Computed values

tetragonal Nb2Se (#129) was studied in r2SCAN+rVV10, where its Nb 4d PDOS at E_F (states/eV/Nb atom) equals 0.80 and its Se 4p PDOS at E_F (states/eV/Se atom) equals 0.14.
Within DFT-r2SCAN, monoclinic AuSc4SeS2 (#10) is found to have a spectral width of the hyperbolic regime of 0.00 eV and a ⟨ε_2^inter⟩ (800–2500 nm) of 26.
trigonal Rb2SeF6 (#164) was studied in r2SCAN shifted to the HSE06 gap, where its real part of the refractive index at 589 nm with the electric field perpendicular to c equals 1.66 and its refractive index at 589 nm for light polarized along c equals 1.64.
rhombohedral La2ZnRhO6 (#148) was studied in DFT-r2SCAN, where its Rh 4d orbital occupancy per atom equals 6.9, its DOS-weighted average of E − E_F over occupied Rh 4d states equals -3.34 eV, its O 2p orbital occupancy per atom equals 4.9 and its DOS-weighted average of E − E_F over occupied O 2p states equals -3.28 eV.
orthorhombic NaBeMnSe3 (#63) was studied in DFT-r2SCAN, where its maximum spin moment within an atomic sphere equals 3.88 μ_B and its total energy of the lowest non-AM ordering minus that of the lowest AM ordering equals -92 meV per magnetic atom.
orthorhombic LaGaAl2 (#63) was studied in DFT-r2SCAN, where its electric field gradient V_zz at La equals 1.49 ×10²¹ V/m², its asymmetry parameter η of the La EFG tensor equals 0.74, its magnitude of C_Q(La) equals 7.41 MHz, its highest pure quadrupole resonance frequency of lanthanum equals 1.50 MHz, its electric field gradient V_zz at Ga equals -1.46 ×10²¹ V/m² and its asymmetry parameter η of the Ga EFG tensor equals 0.13.
Within DFT-r2SCAN, monoclinic Ti3Zn7 (#12) is found to have a shear modulus G of 51.6 GPa, an elastic modulus (E) of 134 GPa, a transverse contraction ratio of 0.30, a volumetric mass density of 6.79 g/cm³, a hydrostatic bulk modulus of 109 GPa and an elastic anisotropy (universal index) of 2.1.
Within DFT-r2SCAN, KBiHg2F8 (Pmmm) is found to have an average net Bader charge per K atom of 0.89 e, an average net Bader charge per Bi atom of 2.27 e, an average net Bader charge per Hg atom of 1.37 e and an average net Bader charge per F atom of -0.74 e.
Within DFT-r2SCAN, tetragonal Ca2PtZn7 (#115) is found to have a N(E_F) of 0.42 per eV per atom.
CoPd2Ag (R-3m) was studied in DFT-r2SCAN, where its imaginary dielectric function ε_2 (interband only) at 3 eV equals 13 and its imaginary dielectric function ε_2 (interband only) at 5 eV equals 4.4.
tetragonal Ni5Zn2AlB2 (#127) was studied in DFT-r2SCAN, where its average net Bader charge per Ni atom equals -0.47 e, its average net Bader charge per Zn atom equals 0.54 e, its average net Bader charge per Al atom equals 1.78 e and its average net Bader charge per B atom equals -0.26 e.
Within r2SCAN+U, FeSc2VO6 (P1) is found to have a mean Bader atomic volume of iron of 9.6 Å^3, a mean Bader atomic volume of scandium of 8.5 Å^3, a mean Bader atomic volume of vanadium of 7.0 Å^3 and a mean Bader atomic volume of oxygen of 12.7 Å^3.
rhombohedral Sc6PoO12 (#148) was studied in DFT-r2SCAN, where its E_form equals -3.21 eV atom⁻¹.
monoclinic Rb2SrUS4 (#10) was studied in r2SCAN+rVV10, where its spin splitting between the valence band edges equals 1.45 eV and its width of the fully spin-polarized energy window above the CBM equals 0.90 eV.
Within DFT-r2SCAN, hexagonal LaPtZn (#189) is found to have a shear modulus G of 28.9 GPa, an elastic modulus (E) of 78.3 GPa, a transverse contraction ratio of 0.36, a volumetric mass density of 10.2 g/cm³, a hydrostatic bulk modulus of 89.3 GPa and an elastic anisotropy (universal index) of 0.28.
Within DFT-r2SCAN, hexagonal La3RhIn3Si2 (#189) is found to have a lightness (L*) of 76, an a* of 3, a CIELAB b* of 0.00 and a chroma C* of 3.
Within r2SCAN+U, triclinic Rb2Np3RuO12 (#2) is found to have a Ru magnetic moment of 1.03 μ_B.
Within DFT-r2SCAN, Pr2Mn2O3Se2 (I4/mmm) is found to have an average net Bader charge per Pr atom of 2.12 e, an average net Bader charge per Mn atom of 1.26 e, an average net Bader charge per O atom of -1.39 e and an average net Bader charge per Se atom of -1.30 e.
Within r2SCAN+U, Sr2BiFeO6 (Fm-3m) is found to have a first-order pressure coefficient of the electronic gap of 25.9 meV/GPa, a calculated bandgap volume deformation potential α_V of -3.85 eV, a calculated logarithmic volume derivative of the minimum direct bandgap of -3.85 eV, a logarithmic volume derivative of the magnetic moment of 0.02 and a hydrostatic bulk modulus of 149 GPa.
CaNbO3 (Imma) was studied in DFT-r2SCAN, where its E_form equals -3.04 eV atom⁻¹.
triclinic C7H19Cl2CuN3 (#2) was studied in r2SCAN+rVV10, where its electron DOS mass m_de equals 19 mₑ, its N_c at 300 K equals 2.1e+21 per cm³, its ΔE to next CB (same spin) equals 0.00 eV, its hole effective mass m_p* equals 48 mₑ, its DOS effective mass m*_DOS (holes) equals 11 mₑ and its effective DOS N_v (T = 300 K) equals 9.6e+20 per cm³.
tetragonal TaMo4 (#139) was studied in DFT-r2SCAN, where its imaginary dielectric function ε_2 (interband only) at 0.5 eV equals 51, its imaginary dielectric function ε_2 (interband only) at 0.75 eV equals 79, its imaginary dielectric function ε_2 (interband only) at 1 eV equals 36, its imaginary dielectric function ε_2 (interband only) at 1.25 eV equals 34, its imaginary dielectric function ε_2 (interband only) at 1.5 eV equals 36 and its imaginary dielectric function ε_2 (interband only) at 2 eV equals 30.
tetragonal KIrP (#129) was studied in r2SCAN+rVV10, where its electric field gradient V_zz at K equals -1.37 ×10²¹ V/m², its asymmetry parameter η of the K EFG tensor equals 0.00, its magnitude of C_Q(K) equals 2.00 MHz, its highest pure quadrupole resonance frequency of potassium equals 1.00 MHz, its electric field gradient V_zz at P equals -3.68 ×10²¹ V/m² and its asymmetry parameter η of the P EFG tensor equals 0.00.
Within DFT-r2SCAN, the 237Np Mössbauer spectrum of NpTaO6 (C2/m) is found to have an isomer shift (IS) at the Np site relative to NpAl2 of -84 mm/s, a quadrupolar coupling constant at the Np nucleus of 5.64 mm/s, an electric field gradient V_zz at Np of 2.88 ×10²¹ V/m² and an asymmetry parameter η of the Np EFG tensor of 0.21.
Within r2SCAN+rVV10, Hg2In2ClF (Pmc21) is found to have a mean Bader atomic volume of mercury of 29.1 Å^3, a mean Bader atomic volume of indium of 22.5 Å^3, a mean Bader atomic volume of chlorine of 25.6 Å^3 and a mean Bader atomic volume of fluorine of 13.7 Å^3.
cubic FrBr (#225) was studied in r2SCAN+rVV10, where its Br 4p orbital occupancy per atom equals 5.8 and its Br 4p-band center vs. VBM (occupied states) equals -0.30 eV.
Within DFT-r2SCAN, tetragonal Ca2Ni4SbAs3 (#115) is found to have an average net Bader charge per Ca atom of 1.41 e, an average net Bader charge per Ni atom of -0.19 e, an average net Bader charge per Sb atom of -0.02 e and an average net Bader charge per As atom of -0.68 e.
Within DFT-r2SCAN, monoclinic Cu2AgZn2 (#12) is found to have an imaginary dielectric function ε_2 (interband only) at 0.5 eV of 31, an imaginary dielectric function ε_2 (interband only) at 0.75 eV of 27, an imaginary dielectric function ε_2 (interband only) at 1 eV of 24, an imaginary dielectric function ε_2 (interband only) at 1.25 eV of 11, an imaginary dielectric function ε_2 (interband only) at 1.5 eV of 5.0 and an imaginary dielectric function ε_2 (interband only) at 2 eV of 2.4.
orthorhombic SrSnS2 (#31) was studied in r2SCAN+rVV10, where its ratio of bulk to shear moduli (K/G) equals 1.79, its longitudinal acoustic velocity equals 4.43 km s⁻¹, its transverse acoustic velocity equals 2.50 km s⁻¹, its Debye velocity equals 2.79 km s⁻¹, its Debye temperature T_D equals 279 K and its glass limit of κ_lat equals 0.60 W/m·K.
Within r2SCAN+rVV10 shifted to the HSE06 gap, C4H10Cu2I2N2 (C2/c) is found to have an index of refraction along b at a wavelength of 589 nm of 1.89, a n(589 nm) at 27° from c of 1.93 and a refractive index at 589 nm in a direction 41° from the a axis of 1.98.
tetragonal Ca3HfRh4 (#123) was studied in DFT-r2SCAN, where its mean Bader atomic volume of calcium equals 12.6 Å^3, its mean Bader atomic volume of hafnium equals 13.2 Å^3 and its mean Bader atomic volume of rhodium equals 25.1 Å^3.
Within DFT-r2SCAN, tetragonal Ta8Ru (#139) is found to have a K_0 of 216 GPa.